First-principles data

Crystal & Case & Functional & Remark & Thermochemical threshold E$_{th}$(0 K) [eV] \\
\hline
gas-phase dissociative ionization e⁻ + iPrCp → C5H4⁺ (SMILES [C]1C=CC=C1) + iPr + 2 e⁻ & parent molecule: isopropylcyclopentadienyl radical & CCSD(T)//ωB97X-D3(BJ) & not checked against measurements & 13.01 \\